Simulation summary

Compound  System  Functional  Remark  Result
hydroxylated monoclinic HfO2(-111), with 2.3 terminal OH and 2.3 bridging OH per nm²  N atom (bonded to 2 N, and to Hf of the surface) of intact adsorbed benzotriazole, coverage 0.76 per nm²  r²SCAN ΔSCF on r²SCAN+rVV10 geometries  its lab check passed, but had no case like this  N 1s core-level binding energy (CLBE, from the surface's pre-adsorption vacuum level, aligned to one measured peak) 406.05 eV
MoF6 on an a-SiO2 slab with surface densities of 2.1 trimethylsiloxy and 2.1 OH per nm²  molecular adsorbate, areal density 0.69 nm⁻²  r²SCAN+rVV10  not checked against measurements; distant slab atoms move, so it may depend on the cell's size; one small patch, and a learned potential made the glass; the surface is metastable, as it has a lower form; at best metastable, as a reacted form is lower in r2SCAN+rVV10  adsorption energy E_ads (negative = exothermic) -0.65 eV
Si (Fd-3m) with Te on 0.781% of the Si sites (3.9×10²⁰ cm⁻³)  periodic array of neutral dopants, at the undoped r2SCAN lattice, no spin-orbit coupling  LAK on r²SCAN geometries  not checked against measurements  Fermi level referenced to the CBM in the charged, jellium-compensated undoped cell with as many conduction electrons 0.233 eV
amorphous Al2O3 with 7.2 OH per nm²  reaction Mo(C6H6)2 → Mo(C6H6)* + C6H6 at a full inhibitor layer of acetic acid (bound by AcOH + OH* → C2H3O2* + H2O; 5.4 per nm²), less one molecule per cell,, 1.11 nm² cell  r²SCAN+rVV10  not checked against measurements; a lower path may exist; an unconfirmed saddle; one patch of a glass that a learned potential made; the reference layer relaxed to a lower form; the slab has a lower form  surface reaction barrier starting from the adsorbed state 1.70 eV